At the r2SCAN+rVV10 level, rhombohedral Lu3RhO6 [No. 148] shows a density of 9.32 g/cm³, an energy above competing phases of 26 meV/atom and a cohesive energy of 6.84 eV/atom. At the r2SCAN+rVV10 level, antiperovskite La3InC shows a density of 6.31 g/cm³, a cohesive energy of 5.07 eV/atom and a states at Fermi level of 0.56 per eV per atom. At the r2SCAN+U level, α-gallium fluoride shows a density of 4.57 g/cm³. As measured, GaF3 (R-3c) has a density of 4.47 g/cm³ (rhombohedral). According to r2SCAN+rVV10, tetragonal zinc gallium telluride [No. 121] has a density of 5.67 g/cm³, an energy above competing phases of 7 meV/atom and a cohesive energy of 2.98 eV/atom. When ZnGa2Te4 (phase not stated) is measured, the density is 5.67 g/cm³ (structure assignment uncertain).